Simulation summary

Tantalum incorporated on the tungsten sublattice (site 2 of 2) in monoclinic W2Mo7Pt3 (Pm) (1 in 4) was studied in r²SCAN, where its lattice constant a equals 5.618 Å, its cell length b equals 3.934 Å, its length of lattice vector c equals 8.906 Å, its average of the 12 shortest interatomic distances from the doping site equals 2.831 Å and its per-atom volume change ΔV/V0 equals 0.607 %.
Within HSE, ZrGe2N4 (Cc) is found to have a lattice constant a of 6.427 Å, a cell length b of 9.951 Å, a length of lattice vector c of 5.874 Å and a conventional-cell β of 118.5 deg.